First-principles data

UAs (space group Fm-3m), (001) surface, 8.5 Å film by PBEsol => total magnetic moment per atom 1.18 μB per atom
Pt$_3$Cu intermetallic, (110) film, ~10 Å thick ({100} of the parent cubic lattice), outermost Pt replaced by Ti by HSE06 => total magnetic moment per atom 0.43 μB per atom
MgLa2MnO6 (space group R-3) by r²SCAN => total magnetic moment per atom 0.30 μB per atom
CrRuIrGa, (110) film, about 10 Å thick, with Mo for the outermost Cr by v2-sregTM => total magnetic moment per atom 0.33 μB per atom
Fe4IrAl5 (space group P4/mmm), (110) surface, 4.1 Å film by HISS => total magnetic moment per atom 1.14 μB per atom
FrK2CrO4 (space group I-42m), (100) surface, 15.9 Å film by HSE06 => total magnetic moment per atom 0.12 μB per atom
ScTi$_3$Co$_4$Ni$_4$ intermetallic (space group Cm, No. 8) by r²SCAN (remark: doubtful) => total magnetic moment per atom 0.28 μB per atom
BaVN$_3$ (barium vanadium nitride) (space group Cmcm, No. 63), (100) surface, 6.4 Å thick film by MS0 => total magnetic moment per atom 0.14 μB per atom
Ir$_2$CoPt intermetallic (space group R3m, No. 160) by PBEsol => total magnetic moment per atom 0.42 μB per atom
VCo2Ga (space group Fm-3m), (110) surface, 8.0 Å film by LDA => total magnetic moment per atom 0.00 μB per atom
BaRuO$_4$ (barium ruthenium oxide) (space group I4$_1$/a, No. 88) by HSE06 (remark: not the ground state) => total magnetic moment per atom 0.33 μB per atom
Co$_2$PdCuO (cobalt palladium copper oxide) (space group P4/mmm, No. 123) by LDA (VWN) => total magnetic moment per atom 0.54 μB per atom
L12 CrPt$_3$, (111) surface, 8.9 Å thick film by AM05 => total magnetic moment per atom 0.67 μB per atom
KCeSe$_4$ (potassium cerium selenide) (space group P4/nbm, No. 125) by PBEsol+SOC (remark: doubtful: the run may have ended in a false, metastable or unconverged electronic or spin state) => total magnetic moment per atom 0.16 μB per atom
Mn$_2$SnS$_6$ (manganese tin sulfide) (space group C2/m, No. 12), sheet, 1-layer-thick film by LDA => total magnetic moment per atom 0.67 μB per atom
Nb$_4$W$_3$Mo$_4$ intermetallic, (110) film, thickness ≈ 9 Å, indices referred to the ordered cell, Co substituted for the outermost W by PBEsol => total magnetic moment per atom 0.07 μB per atom